Task: estimate the PET-OMAD-S (machine-learned potential) result for In3PSb2 [Imm2, orthorhombic].
Answer: Debye temperature (elastic) 207.4 K

In the lab, Ge (diamond structure, Fd-3m) shows a Debye temperature of 370 K (approximate value).
Task: estimate the PET-OMAD-S (machine-learned potential) result for 4H-Ge [P63/mmc] (started as P63/mmc).
Answer: Debye temperature (elastic) 322.5 K

Task: estimate the r2SCAN meta-GGA result for Mo2RhPt [P4mm, tetragonal].
Answer: Debye temperature (elastic) 359.8 K

Task: estimate the DFT (PBEsol) result for SiGe [Imm2].
Answer: Debye temperature (elastic) 387.3 K